First-principles data

clean (110) facet of W, reaction Mo(CO)6 → Mo(CO)5* + CO* at a full inhibitor layer of 1-octanethiol (bound by OctSH → C8H17S* + ½ H2; 6.1 per nm²), 1.48 nm² surface unit cell, gas-phase pressure of 10 Pa by transition-state theory on optB88-vdW//r2SCAN+rVV10 (remark: not checked against measurements; from a constrained structure, not a true saddle; the final products' energy is unknown; the inhibitors move aside, over an unknown barrier; the top may be a constrained point on the way into the layer; with estimated vibrations) -> log10 of the net rate per site in s⁻¹, ignoring competing reactions (150 °C) -67.7, log10 of the net rate per site in s⁻¹, ignoring competing reactions (250 °C) -55.3, log10 of the net rate per site in s⁻¹, ignoring competing reactions (350 °C) -46.8
clean (110) facet of Mo, reaction [C4H9S]* + Al(iBu)3 → iBu* + [C4H9S]Al(iBu)2 (Al(iBu)3 = triisobutylaluminium) at a full inhibitor layer of butanethiol (bound by BuSH → C4H9S* + ½ H2; 5.9 per nm²), 1.54 nm² surface unit cell, gas-phase pressure of 10 Pa by transition-state theory on rev-vdW-DF2//r2SCAN+rVV10 (remark: not checked against measurements; an inhibitor lifts off the surface, over an unknown barrier; from a constrained structure, not a true saddle; with estimated vibrations) -> log10 of the rate constant of the reaction from the adsorbed state in s⁻¹ (250 °C) -48.6
clean (0001) facet of Ru, reaction PC4H11O3* + PC4H10O3* → P2C8H19O5* + H2O* at a full inhibitor layer of butylphosphonic acid (bound by BuPO3H2 → PC4H10O3* + ½ H2; 5.7 per nm²), cell footprint 1.57 nm² by transition-state theory on r2SCAN+rVV10 (remark: this method missed its lab check on layers' densities and losses; a lower path may exist; other bonds change too; the products may lie far above their lowest places; with estimated vibrations) -> log10 of the reverse rate constant in s⁻¹ (250 °C) 5.6
hydroxylated (0001) surface of hexagonal La2O3 with 10.0 OH groups per nm², reaction [C4H9S]* + Ru(tmm)(CO)3 → [C4H9S]Ru(tmm)(CO)2* + CO (Ru(tmm)(CO)3 = tricarbonyl(trimethylenemethane)ruthenium) at a full inhibitor layer of butanethiol (bound by BuSH + OH* → C4H9S* + H2O; 5.8 per nm²), cell footprint 1.20 nm² by r2SCAN+rVV10 (remark: not checked against measurements; from a constrained structure, not a true saddle; the slab has a lower form; the surface has many forms, and lower ones may exist) -> transition-state energy (relative to the separated reactants) 5.68 eV, activation barrier (from the adsorbed state) 6.06 eV
clean distorted cubic-phase TaN(100), reaction MoCl5 → MoCl4* + Cl* at a full inhibitor layer of pyridine (bound by pyridine → C5H4N* + ½ H2; 5.2 per nm²), less one molecule per cell,, cell footprint 1.54 nm² by r2SCAN+rVV10 (remark: not checked against measurements; the ideal slab's distortion is peculiar to this cell) -> reaction energy (from the separated reactants to the adsorbed products) -3.06 eV
a-SiO2 (4.1 OH/nm²), tricarbonyl(trimethylenemethane)ruthenium adsorbed on a full inhibitor layer of phenol (bound by phenol + OH* → C6H5O* + H2O; 4.1 per nm²), cell footprint 1.45 nm² by ωB97M-V//r2SCAN+rVV10 (remark: not checked against measurements; one patch of a glass that a learned potential made; the slab has a lower form) -> molecular adsorption energy (negative if bound) -0.64 eV
clean (111) facet of Cu, bis(ethylcyclopentadienyl)ruthenium adsorbed on a full inhibitor layer of imidazole (bound by imidazole → C3H3N2* + ½ H2; 6.1 per nm²), cell footprint 1.48 nm² by rev-vdW-DF2//r2SCAN+rVV10 (remark: not checked against measurements) -> molecular adsorption energy (negative if bound) -0.59 eV
amorphous MoO3 with 4.1 OH per nm² (a model of molybdenum's native oxide), carrying the product of O-H* + Ru(EtCp)(dmpd) → O-Ru(EtCp)* + Hdmpd, reaction Ru(EtCp)* + H2 → RuH* + EtCpH, 1.46 nm² surface unit cell, gas-phase pressure of 10 Pa by transition-state theory on optB88-vdW//r2SCAN+rVV10 (remark: not checked against measurements; from a constrained structure, not a true saddle; one patch of a glass that a learned potential made; the precursor's own reaction is doubtful; with estimated vibrations) -> log10 of the net rate per site in s⁻¹, ignoring competing reactions (150 °C) -19.6, log10 of the net rate per site in s⁻¹, ignoring competing reactions (250 °C) -14.4, log10 of the net rate per site in s⁻¹, ignoring competing reactions (350 °C) -10.9, log10 of the net rate per site in s⁻¹, ignoring competing reactions (450 °C) -8.4
a-HfO2 (6.7 OH/nm²), reaction Hf(NMe2)4 → HfC8H24N4(H)* (in which the surface's O-H bond parts, with what it took from the surface in brackets; Hf(NMe2)4 = tetrakis(dimethylamido)hafnium) at a full inhibitor layer of benzoic acid (bound by PhCOOH + OH* → C7H5O2* + H2O; 5.0 per nm²), less one molecule per cell,, cell footprint 1.19 nm² by rev-vdW-DF2//r2SCAN+rVV10 (remark: not checked against measurements; from a constrained structure, not a true saddle; one patch of a glass that a learned potential made) -> transition-state energy (relative to the separated reactants) 1.08 eV, activation barrier (from the adsorbed state) 1.73 eV
bare TiC(100), reaction HfCp(NMe2)3 → C11H22HfN3* + H* (by C-H scission; HfCp(NMe2)3 = (cyclopentadienyl)tris(dimethylamido)hafnium), 1.21 nm² cell, gas at 10 Pa by transition-state theory on optB88-vdW//r2SCAN+rVV10 (remark: r2SCAN+rVV10 missed its lab check on sticking probabilities; with estimated vibrations) -> log10 of the rate constant of the reaction from the adsorbed state in s⁻¹ (250 °C) 2.3
model of the native oxide film on cobalt, wurtzite CoO(0001) with bridging OH at a surface density of 5.7 nm⁻², reaction C6H11O* + H2O → C6H12O + OH* at a full inhibitor layer of 3-hexyne (bound by hexyne + H* → C6H11*; 2.8 per nm²), 1.40 nm² surface unit cell, gas-phase pressure of 10 Pa by transition-state theory on optB88-vdW//r2SCAN+rVV10 (remark: r2SCAN+rVV10 missed its lab check on layers' densities and losses; this method nearly closes the oxide's gap) -> log10 of the rate constant of desorption of the gaseous product in s⁻¹ (250 °C) 11.9
clean (0001) facet of Co, reaction [C5H14NSi]* + CoCp(CO)2 → C5H5* + [C5H14NSi]Co(CO)2* (CoCp(CO)2 = dicarbonyl(cyclopentadienyl)cobalt) at a full inhibitor layer of (dimethylamino)trimethylsilane (bound by SiMe3(NMe2) → SiC5H14N* + ½ H2; 2.0 per nm²), less one molecule per cell,, cell footprint 1.47 nm² by rev-vdW-DF2//r2SCAN+rVV10 (remark: not checked against measurements) -> reaction energy (from the separated reactants to the adsorbed products) -2.15 eV